B impurity at the Sigma 11 (113) symmetric tilt boundary about [1-10] in fcc Cu, areal solute density 1/0.85 nm⁻²; r²SCAN (remark: not checked against measurements); free surface segregation energy of an interstitial solute relative to bulk Cu, solute left in place on cleaving (< 0 when bound): -0.85 eV